crystal & space group & system & functional & result \\
\hline
CuInSi$_{4}$As$_{4}$ & P1, no. 1 & temperature: 300 & self-consistent phonons (a learned potential corrected by r2SCAN, on DFT's structure as the potential relaxed it when warm) & lowest static phonon frequency in the supercell at 300 K (SCPH, r2SCAN-corrected potential) 43 cm^-1; SCPH static frequency of the lowest cell-doubling phonon at 300 K with an r2SCAN-corrected MLIP 57 cm^-1; static frequency of the lowest-lying zone-centre optic mode at 300 K by SCPH with an interatomic potential corrected to the r2SCAN level 79 cm^-1; lowest optical ω$_{static}$(Γ), if polar (SCPH, 300 K, r2SCAN-corrected MLP) 79 cm^-1; σ^A (300 K, SCPH, r²SCAN-corrected ML potential) 0.19; equilibrium volume at 300 K (SCPH, r2SCAN-corrected MLIP) 21.96 Å3/atom \\
Tl$_{5}$S$_{2}$I & I4/mcm, no. 140 & - & r2SCAN & minimum directional electron effective mass 0.15 m₀; electron effective mass in the heaviest direction 0.34 m₀; DOS effective mass of electrons m$_{de}$ 0.27 m₀; energy separation to the next conduction band at the CBM 0.18 eV; minimum energy separation to the next conduction band for states near the CBM 0.08 eV; effective hole mass m$_{h}$* along the direction of smallest mass 0.44 m₀ \\
Sn(NH$_{3}$)Br$_{2}$ & Cm, no. 8 & - & HSE06 & computed electronic band gap 3.35 eV \\
TiNb2 & P-3m1 & - & r2SCAN & computed electronic band gap 0.00 eV \\
NiMnO2 & R-3m & - & r2SCAN+U & crystallographic density D$_{x}$ 6.06 g/cc; decomposition energy ΔE$_{d}$ (compound minus competing phases) 11 meV per atom \\
Cs$_{2}$Pd$_{3}$S$_{4}$ & Fmmm, no. 69 & - & r2SCAN, of the electrons alone, at long wavelengths & double refraction 0.535; refr. index 2.458 \\
LiHf2N3 & Cmcm & - & HSE06 & heat of formation -1.58 eV/atom \\
Cs$_{2}$P$_{3}$ & Fmmm, no. 69 & - & r2SCAN+rVV10 with independent particles and HSE06's gap & independent-particle electronic dielectric constant 5.93; polarization-dependent absorption edge shift 0.25 eV; linear absorption coefficient at a wavelength of 589 nm 18.52 per μm \\
Lu$_{3}$B$_{2}$N$_{3}$ & Cmmm, no. 65 & - & r2SCAN & average volume per atom 11.5 Å3/atom \\
behoite (Be(OH)$_{2}$) & - & gap: G0W0 & the Bethe-Salpeter equation (on r2SCAN's bands) & Bethe-Salpeter binding energy E$_{b}$ of the first singlet exciton 1.086 eV; E(first bright exciton) − E(S$_{1}$) 413 meV; energy of the first non-dark singlet exciton relative to the lowest singlet 413 meV; total oscillator strength f$_{tot}$ of the first bright exciton 1.70 per nm³; polarization-maximized oscillator strength of the lowest bright excitonic transition 5.1 per nm³; E(S$_{1}$) − E(T$_{1}$) 147.7 meV \\
Y$_{2}$HgO$_{2}$ & I4/mmm, no. 139 & - & r2SCAN, for the best-conducting or the mean polarisation & first plasmon energy E$_{p}$ (best-conducting or mean polarisation) 3.36 eV \\
YZnSbTe & P3m1, no. 156 & - & r2SCAN+rVV10 & computed minimum direct band gap 0.67 eV \\
Nb$_{2}$SeS$_{3}$ & P-3m1, no. 164 & wavelength: 633, thickness: 200 & PBEsol, from the optical spectrum & conduction-electron plasma energy 3.82 eV \\
K3RhSn & P4/nmm & - & PBEsol & crystallographic density D$_{x}$ 2.55 g/cc; density of states at the Fermi level 0.46 per eV per atom \\
CsInF4 & P4/mmm & - & DD-r2SCANH with spin-orbit coupling & computed electronic band gap 9.75 eV \\
Nb$_{2}$CN & P-6m2, no. 187 & - & r2SCAN+rVV10 & total magnetic moment per atom 0.04 μ_B/atom \\
Ba$_{2}$TiOF$_{6}$ & Cc, no. 9 & gap: G0W0 & the Bethe-Salpeter equation (on r2SCAN's bands, from G0W0's gap) & computed optical gap (first bright exciton, based on the G₀W₀ band gap) 5.28 eV \\
Zr$_{7}$Sn & P4/mmm, no. 123 & - & r2SCAN & crystallographic density D$_{x}$ 6.85 g/cc; decomposition energy ΔE$_{d}$ (compound minus competing phases) 49 meV per atom; cohesion energy 5.55 eV/atom; density of states at the Fermi level 1.00 per eV per atom \\
NaAgF4 & I4/mcm & - & r2SCAN & heat of formation -1.89 eV/atom \\
SrAu$_{2}$Si$_{2}$ & I4/mmm, no. 139 & - & r2SCAN with the coupling to phonons & Sommerfeld constant γ from r2SCAN 5.24 mJ/(mol K²) \\
Ni$_{2}$Ga$_{3}$ & P-3m1, no. 164 & - & PBEsol, Reuss's bound at 300 K & Reuss-averaged bulk modulus at 300 K (PBEsol) 134.5 GPa \\
TcRuOs$_{7}$C & P3m1, no. 156 & - & r2SCAN & crystallographic density D$_{x}$ 19.49 g/cc; cohesion energy 7.66 eV/atom; density of states at the Fermi level 0.566 per eV per atom \\
KLaSe2 & P63/mmc & - & r2SCAN+rVV10 & total magnetic moment per atom 0.00 μ_B/atom \\
Sr$_{2}$Y$_{4}$As$_{3}$ & P-3m1, no. 164 & element: Sr & PBEsol, harmonic & minimum PBEsol ω$_{opt}$ at Γ (< 0 if imaginary) 32 cm^-1; ω$_{max}$(Γ) (PBEsol, no NAC) 217 cm^-1; lowest phonon frequency at cell-doubling q-points (PBEsol, negative if imaginary) 10 cm^-1; largest imaginary phonon frequency from PBEsol (shown as negative, 0 if none) 0 cm^-1; upper edge of the PBEsol phonon spectrum 217 cm^-1; mean vibrational frequency calculated with the PBEsol functional 133 cm^-1 \\
YZn$_{4}$Al$_{4}$P$_{8}$ & P-3m1, no. 164 & - & r2SCAN & crystallographic density D$_{x}$ 3.47 g/cc; cohesion energy 3.69 eV/atom; density of states at the Fermi level 0.142 per eV per atom \\
InTiNbO6 & P42 & - & r2SCAN & crystallographic density D$_{x}$ 5.54 g/cc; decomposition energy ΔE$_{d}$ (compound minus competing phases) 48 meV per atom; cohesion energy 6.13 eV/atom \\
NASICON-type RbHf$_{2}$(PO$_{4}$)$_{3}$ & - & - & r2SCAN & computed electronic band gap 5.84 eV \\
Nb$_{2}$AuZn$_{3}$ & R-3m, no. 166 & - & r2SCAN & heat of formation -0.19 eV/atom \\
Na2BiCuCl6 & R3 & ion: Na, by: vacancy & the learned potential PET-MAD (on structures that it relaxed and DFT didn't) & MLIP energy barrier for sodium migration via the vacancy mechanism 0.54 eV; ML-potential V_Na diffusion barrier E$_{mig}$ for transport in all three directions 0.55 eV \\
TlTcO$_{4}$ & Pnma, no. 62 & - & r2SCAN+rVV10 & computed electronic band gap 2.65 eV \\
ZrSeO$_{3}$F$_{2}$ & Pnma, no. 62 & - & a learned potential, harmonic, on a structure that the potential relaxed and DFT didn't & lowest zone-center optical phonon frequency (MLIP, imaginary shown as negative) 40 cm^-1; maximum phonon frequency at Γ from a machine-learned interatomic potential (no NAC) 942 cm^-1; lowest phonon frequency at cell-doubling wavevectors from a machine-learning potential (negative if imaginary) 21 cm^-1; largest imaginary phonon frequency from a machine-learning potential (given as negative, 0 if none) 0 cm^-1; phonon ω$_{max}$ (MLIP) 951 cm^-1; mean phonon frequency ⟨ω⟩ (MLIP) 357 cm^-1 \\
BaZn$_{2}$ThO$_{5}$ & P4/mmm, no. 123 & - & r2SCAN, averaged at 300 K & mean hole effective mass m$_{h}$* 1.13 m₀ \\